Computed values

Task: estimate the optB88-vdW//rev-vdW-DF2 result for the reaction Ir(CH2CHCHCH2)Cp(g) + 47/2 H2O2(g) → Ir(s) + 9 CO2(g) + 29 H2O(g) (remark: this method missed its lab check, putting depositions too far uphill).
Answer: ZPE-uncorrected reaction energy (electronic energies only) -74.34 eV, reaction Gibbs energy at 200 °C with all gaseous species at partial pressures of 1 bar -83.43 eV, reaction Gibbs energy at 300 °C with all gaseous species at partial pressures of 1 bar -85.24 eV and reaction Gibbs energy at 400 °C with all gaseous species at partial pressures of 1 bar -86.99 eV

Task: estimate the r²SCAN+rVV10//rev-vdW-DF2 result for the reaction 1/3 Ru3(CO)12(g) + 2 O2(g) → Ru(s) + 4 CO2(g) (remark: this method missed its lab check, putting depositions too far uphill).
Answer: ZPE-uncorrected reaction energy (electronic energies only) -9.48 eV, reaction Gibbs energy at 200 °C with all gaseous species at partial pressures of 1 bar -10.22 eV, reaction Gibbs energy at 300 °C with all gaseous species at partial pressures of 1 bar -10.39 eV and reaction Gibbs energy at 400 °C with all gaseous species at partial pressures of 1 bar -10.55 eV

Q: What does optB88-vdW//rev-vdW-DF2 give for the reaction Mo(PF3)6(g) + 18 CH3CH2OH(g) → Mo(s) + 18 CH3CHO(g) + 6 PH3(g) + 18 HF(g) (remark: this method missed its lab check, putting depositions too far uphill)?
A: The ZPE-uncorrected reaction energy (electronic energies only) is 27.52 eV, the reaction Gibbs energy at 200 °C with all gaseous species at partial pressures of 1 bar is 6.78 eV, the reaction Gibbs energy at 300 °C with all gaseous species at partial pressures of 1 bar is 3.22 eV and the reaction Gibbs energy at 400 °C with all gaseous species at partial pressures of 1 bar is -0.35 eV.

Task: estimate the optB88-vdW//rev-vdW-DF2 result for the reaction Rh(CH2CHCH2)(CO)2(g) → Rh(s) + 1/2 CH3CHCH2(g) + 1/2 CH2CCH2(g) + 2 CO(g) (remark: this method missed its lab check, putting depositions too far uphill).
Answer: ZPE-uncorrected reaction energy (electronic energies only) 1.54 eV, reaction Gibbs energy at 200 °C with all gaseous species at partial pressures of 1 bar 0.06 eV, reaction Gibbs energy at 300 °C with all gaseous species at partial pressures of 1 bar -0.23 eV and reaction Gibbs energy at 400 °C with all gaseous species at partial pressures of 1 bar -0.50 eV